Computed values

crystal & case & theory & remark & quadrupole coupling C_Q of ¹⁷O [MHz] & field-gradient asymmetry η \\
\hline
amorphous phase of InGaZnO$_4$ (3 K/ps quench) & O atom (bonded to 2 In and 2 Zn; 3.70 Å from the defect) at an O vacancy (charge +2; the missing O was bonded to 1 In, 1 Ga and 1 Zn; nearest metals Ga at 2.2 Å, In at 2.3 Å, Zn at 2.3 Å, Zn at 2.7 Å and Zn at 3.2 Å) & r²SCAN & such values missed their lab check; a learned potential made the glass & 2.11 & 0.85 \\